First-principles data

Within r²SCAN, the (310) surface of Ti2Ir2PtZn in C2/m is found to have a surface formation energy of 1.99 J m-2.